{"formula": "barium tetrafluorostannate", "sg": "P4/nmm, No. 129", "case": "In_Sn, 1 out of 4", "xc": "vdW-DF-C09", "net spin moment of the cell [μB]": 1, "largest spin moment on one atom [μB]": 0.549}